Calculated properties

excess sulfur atom in a-Ta₃₆Si₁₄N₅₀, averaged over models, preferred site half filled, in equilibrium with ³S₂ as an ideal gas; RPBE on rescaled r2SCAN geometries (remark: not checked against measurements; a most stable site has a host atom moved to another place, and a lower one may have been missed; a cell of the glass isn't fully settled; a learned potential made the glass); log10 of the gas pressure in bar (25 °C) -33.6; log10 of the gas pressure in bar (100 °C) -24.8; log10 of the gas pressure in bar (400 °C) -9.3